First-principles data

Co1 Cu2 Ni3 (space group P3m1), +2.4% uniaxial strain along [11-20], other dimensions held / r²SCAN / net magnetic moment μ: 0.61 μ_B/atom